Calculated properties

We ran HSE06 on Hf2CrAuC [P4/mmm] (at 4 GPa) and found that its wavenumber of the lowest-lying optical phonon at the Brillouin zone centre (negative if imaginary) is 91.55 1/cm.